Crystal	Functional	d(Ta-C) to the leaving ligand in the reactant [Å]	Total WMBO to the leaving ligand	Relaxed force constant (1/compliance constant) of the scissile bond [N/m]	q$_{Bader}$(leaving ligand) in the reactant [e]	Electronic dissociation energy to unrelaxed fragments [kJ/mol]
the gas-phase reaction Ta(vinyl)Cl4 → TaCl4 + vinyl	PBE0-D3(BJ)	2.118	0.93	222	-0.36	359
gas-phase reaction Ta(CH2Ph)Cl4 → TaCl4 + CH2Ph	PBE0-D3(BJ)	2.170	0.81	175	-0.28	311
the gas-phase reaction Ta(O)Et3 → Ta(O)Et2 + Et	PBE0-D3(BJ)	2.151	0.87	218	-0.48	360